Simulation summary

crystal	space group	system	method	remark	result	measured
Ru6Ti5	No. 71	-2% biaxial strain in the (100) plane	PBEsol	-	volume 14 Å³/atom	-
CaSe5Sn4	No. 166	+1.2% shear strain between [0001] and [11-20]	BEEF-vdW	-	energy relative to the unstrained cell 0.491 meV/atom; shear stress 0.449 GPa	-
F3NS	No. 62	-	r2SCAN+D3(BJ)	-	hole mass (harmonic mean over directions) 2.902 m_e	-
ReNiSn	F-43m	-	r2SCAN	-	net magnetic moment 1.0 μB/atom	-
BaMn4P4Y	No. 123	at 4.5 GPa	PBEsol	-	density of states within about 0.2 eV of the Fermi level 0.746 states/eV per atom; spin polarisation near the Fermi level -29.15 %; largest spin moment on one atom 1.322 μB; magnetocrystalline anisotropy (positive for an easy axis) 0.087 meV/atom; magnetocrystalline anisotropy per volume (positive for an easy axis) 0.913 MJ/m³; orbital moment of the most magnetic element 0.013 μB	-
Ba6ZrO8	Fm-3m	+6.75% shear strain between [110] and [001]	PBEsol	-	energy relative to the unstrained cell 11.67 meV/atom; shear stress 2.732 GPa	-
F3TlYb	No. 221	-	HLE17	doubtful	hole mass (harmonic mean over directions) 1.566 m_e	-
Al3LaPd2RhY2	No. 38	+3% uniaxial strain along [001], other dimensions held	PBEsol	-	calculated band gap 0.0 eV	-
beta-CSi	-	-1% biaxial strain in the (111) plane	GW (G₀W₀@PBE)	-	calculated smallest direct gap 5.570 eV	unstrained CSi (cubic, F-43m): smallest direct gap 6.0 eV (300 K)
CrLaO4	No. 88	spins ferromagnetic	vdW-DF-cx	-	net magnetic moment 0.2 μB/atom	-
CoGeV	No. 216	-	r2SCAN	-	bulk modulus 193 GPa	-
Na3TaF8	C2/c	at 4 GPa	evGW0@PBEsol	-	calculated smallest direct gap 10.17 eV	-
Ga2Se2Te	I41md	-	LDA	-	hole mass (harmonic mean over directions) 0.344 m_e	-
CdO6PbZn3	No. 160	-	r2SCAN	-	volume 13 Å³/atom	-
PbSi4C3Ge2	Imm2	-	r2SCAN+rVV10	-	calculated band gap 0.0 eV	-
F6MnNi	No. 148	-	MACE-MPA-0 (machine-learned potential)	-	elastic constant C44 57.95 GPa; Poisson's ratio (Hill average) 0.055; longitudinal speed of sound in a polycrystal 4.818 km/s; transverse speed of sound in a polycrystal 3.307 km/s; elastic Debye temperature 465.3 K	-